α-Al₂O₃(11̄02) after hydroxylation, with 4.1 OH/nm² in terminal and 4.1 OH/nm² in bridging positions, surface Al atom (bonded to 5 O, and to C of the adsorbate; 1.6 Å below the adsorbate-free surface's top heavy atom) beside reacted AlMe3 (split into C2H6Al (on Al and O) and CH3 (on Al)), coverage = 0.82/nm2 by HSE06 ΔSCF on r2SCAN+rVV10 geometries (remark: its lab check passed, but had no case like this; other products may be lower) => Al 2p3/2 core-level shift with respect to the substrate line 0.35 eV